phenacite-type zinc germanate, under uniaxial strain of -3% in the [0001] direction, other dimensions fixed by PET-OMAD-S+D3(BJ) (machine-learned potential) -> lowest optical-branch frequency at the BZ center (negative for an imaginary mode) 46.99 cm-1